At the HSE06 level, monoclinic AgMg(SO4)2 in C2/m shows a calculated band gap of 1.54 eV. According to r2SCAN, orthorhombic KFeNp2S4 in Cmcm has a calculated band gap of 0.14 eV. According to HSE06, rhombohedral ZnSnSbAs in R3m has a calculated band gap of 0.42 eV. According to r2SCAN+rVV10, Cs2RbAlSb2 in Ibam has a calculated band gap of 1.06 eV.